Simulation summary

[PBE0-D3(BJ)//ωB97X-D3(BJ)] gas-phase reaction of TaBr5 with CH3CH(CH3)OH to form Ta(CH3CH(CH3)O)Br4 by proton transfer and HBr elimination (remark: the same calculation in ωB97M-V missed its lab check on activation energies): ΔH‡(298 K) relative to separated reactants on the singlet surface = -18.2 kJ mol⁻¹
[PBE0-D3(BJ)//ωB97X-D3(BJ)] gas-phase reaction of SiHCl3 and Si(CH3)3(N(CH3)2) yielding SiCl3N(CH3)2 and SiH(CH3)3 (remark: not checked against measurements): ΔH‡(298 K) relative to separated reactants on the singlet surface = 88.2 kJ mol⁻¹
[r2SCAN-D4//ωB97X-D3(BJ)] formation of PtHBrCl2(CO)2 from PtCl2(CO)2 and HBr by gas-phase oxidative addition (remark: the same calculation in ωB97M-V missed its lab check on activation energies): ΔH‡(298 K) relative to separated reactants on the singlet surface = 155.0 kJ mol⁻¹
[PW6B95-D3(BJ)//ωB97X-D3(BJ)] gas-phase protolysis Pt(CH3)CpF2 + HF → PtCpF3 + CH4 (remark: the same calculation in ωB97M-V missed its lab check on activation energies): ΔH‡(298 K) relative to separated reactants on the singlet surface = 202.5 kJ mol⁻¹
[CCSD(T)//ωB97X-D3(BJ)] the gas-phase oxidative addition RhH(CO)3 + CH3OH → RhH2(CH3O)(CO)3 (remark: the same calculation in ωB97M-V missed its lab check on activation energies; its basis overbinds saddles with such heavy atoms, so the barrier is probably too low): ΔH‡(298 K) relative to separated reactants on the singlet surface = 142.4 kJ mol⁻¹
[PBE0-D3(BJ)//ωB97X-D3(BJ)] gas-phase oxidative addition Ru(C2H5)Cp(CO) + PH3 → RuH(C2H5)(PH2)Cp(CO) (remark: the same calculation in ωB97M-V missed its lab check on activation energies): ΔH‡(298 K) relative to separated reactants on the singlet surface = -3.4 kJ mol⁻¹
[PW6B95-D3(BJ)//ωB97X-D3(BJ)] the gas-phase ligand exchange Cu(dmap)2 + SiH(CH3)3 → CuH(dmap) + Si(CH3)3(OCH(CH2N(CH3)2)(CH3)), dmap: 1-dimethylamino-2-propoxide (remark: not checked against measurements; the saddle lies below the separated products): H(TS) − H(separated reactants) at 298 K on the doublet (S = 1/2) surface = 37.2 kJ mol⁻¹
[CCSD(T)//ωB97X-D3(BJ)] abstraction reaction PtCl2(CO)2 + GeH3 → PtCl(CO)2 + GeH3Cl in the gas phase (remark: the same calculation in ωB97M-V missed its lab check on activation energies; strong spin-orbit coupling is left out; its basis overbinds saddles with such heavy atoms, so the barrier is probably too low): H(TS) − H(separated reactants) at 298 K on the doublet (S = 1/2) surface = -25.7 kJ mol⁻¹
[PBE0-D3(BJ)//ωB97X-D3(BJ)] gas-phase reaction of Al(CH3)2Cl with (CH3)2NNH2 to form Al(CH3N(CH3)NH)(CH3)Cl by proton transfer and CH4 elimination (remark: the same calculation in ωB97M-V missed its lab check on activation energies): ΔH‡(298 K) relative to separated reactants on the singlet surface = -2.8 kJ mol⁻¹
[ωB97M-V//ωB97X-D3(BJ)] formation of RhH(NH2)2(CO)3 from RhH(CO)3 and N2H4 by gas-phase oxidative addition (remark: this method missed its lab check on activation energies; spin-contaminated): ΔH‡(298 K) relative to separated reactants on the singlet surface = 222.5 kJ mol⁻¹
[r2SCAN-D4//ωB97X-D3(BJ)] addition reaction MoOCl3 + SiH2Cl2 → Mo(SiH2ClO)Cl4 in the gas phase (remark: not checked against measurements): H(TS) − H(separated reactants) at 298 K on the doublet (S = 1/2) surface = 45.7 kJ mol⁻¹
[PW6B95-D3(BJ)//ωB97X-D3(BJ)] abstraction reaction Ti(CH3)Cl3 + SiCl3 → Ti(CH3)Cl2 + SiCl4 in the gas phase (remark: the same calculation in ωB97M-V missed its lab check on activation energies): H(TS) − H(separated reactants) at 298 K on the doublet (S = 1/2) surface = -3.6 kJ mol⁻¹
[PBE0-D3(BJ)//ωB97X-D3(BJ)] the gas-phase protolysis Pt(CH3)3Cp + HCOOH → Pt(HCOO)(CH3)3 + CpH (remark: the same calculation in ωB97M-V missed its lab check on activation energies; part of the path wasn't followed, so the barrier may be higher): ΔH‡(298 K) relative to separated reactants on the singlet surface = 57.9 kJ mol⁻¹
[ωB97M-V//ωB97X-D3(BJ)] reaction of BCl(CH3)2 with HCl to form BCl2CH3 and CH4 in the gas phase (remark: this method missed its lab check on activation energies): ΔH‡(298 K) relative to separated reactants on the singlet surface = 105.5 kJ mol⁻¹
[ωB97M-V//ωB97X-D3(BJ)] the gas-phase abstraction Co(Me-amd)2 + OH → Co(CH3NC(CH2)NCH3)(Me-amd) + H2O, Me-amd: N,N'-dimethylacetamidinate (remark: this method missed its lab check on activation energies): activation enthalpy at 298 K (from separated reactants, quintet path) = -38.3 kJ/mol
[PW6B95-D3(BJ)//ωB97X-D3(BJ)] gas-phase formation of Pt(SiCl3)Cl(CO)2 and SiCl4 from PtCl2(CO)2 and Si2Cl6 by silylation (remark: not checked against measurements): ΔH‡(298 K) relative to separated reactants on the singlet surface = 169.5 kJ mol⁻¹
[r2SCAN-D4//ωB97X-D3(BJ)] reaction of WO(CH3O)F3 with CH3OH to form WO(CH3O)2F2 and HF in the gas phase (remark: the same calculation in ωB97M-V missed its lab check on activation energies; the saddle lies below the separated products): ΔH‡(298 K) relative to separated reactants on the singlet surface = -18.7 kJ mol⁻¹
[PBE0-D3(BJ)//ωB97X-D3(BJ)] reaction of WO(NH2)2Cl2 with NH3 to form WO(NH2)3Cl and HCl in the gas phase (remark: the same calculation in ωB97M-V missed its lab check on activation energies; the saddle lies below the separated products): ΔH‡(298 K) relative to separated reactants on the singlet surface = 22.4 kJ mol⁻¹
[CCSD(T)//ωB97X-D3(BJ)] gas-phase formation of SiHBrCl2 and BBr2Cl from SiHCl3 and BBr3 via ligand exchange (remark: not checked against measurements; its basis overbinds saddles with such heavy atoms, so the barrier is probably too low): ΔH‡(298 K) relative to separated reactants on the singlet surface = 124.1 kJ mol⁻¹
[ωB97M-V//ωB97X-D3(BJ)] reaction of GeH2(OH)2 with H2O to form GeH(OH)3 and H2 in the gas phase (remark: this method missed its lab check on activation energies): ΔH‡(298 K) relative to separated reactants on the singlet surface = 147.0 kJ mol⁻¹
[ωB97M-V//ωB97X-D3(BJ)] the gas-phase silylation NiCl2 + Si2Cl6 → Ni(SiCl3)Cl + SiCl4 (remark: not checked against measurements): H(TS) − H(separated reactants) at 298 K on the triplet (S = 1) surface = 70.4 kJ mol⁻¹
[PBE0-D3(BJ)//ωB97X-D3(BJ)] reaction VOCl3 + (CH3)3CNH2 → VO((CH3)3CNH)Cl2 + HCl in the gas phase (remark: the same calculation in ωB97M-V missed its lab check on activation energies): ΔH‡(298 K) relative to separated reactants on the singlet surface = 32.5 kJ mol⁻¹
[ωB97M-V//ωB97X-D3(BJ)] gas-phase protolysis Ta((CH3)3CN)(N(CH3)2)3 + (CH3)3CNH2 → Ta((CH3)3CNH)((CH3)3CN)(N(CH3)2)2 + HN(CH3)2 (remark: this method missed its lab check on activation energies): ΔH‡(298 K) relative to separated reactants on the singlet surface = 9.8 kJ mol⁻¹
[PBE0-D3(BJ)//ωB97X-D3(BJ)] gas-phase oxygen transfer Rh(MeCp) + N2O → RhO(MeCp) + N2 (remark: the same calculation in ωB97M-V missed its lab check on activation energies; a far lower saddle may exist): H(TS) − H(separated reactants) at 298 K on the triplet (S = 1) surface = -31.9 kJ mol⁻¹